Simulation summary

Calculations on InAl₂NP₂ in #44 (biaxially strained by +3% in the (001) plane) with HSE yield a theoretical minimum direct band gap of 1.774 eV.

Calculations on ordered Mg₀.₅Hg₀.₂₅Zn₀.₂₅S in #156 with r2SCAN+D3(BJ) yield a theoretical minimum direct band gap of 1.608 eV.

Calculations on ordered InP₀.₅As₀.₅ in #160 with HSE yield a theoretical minimum direct band gap of 0.772 eV.

With HSE, we obtain for Lu2BiSbO6 in R3 (+1% biaxial strain in the (0001) plane, other dimensions held) a theoretical minimum direct band gap of 4.275 eV.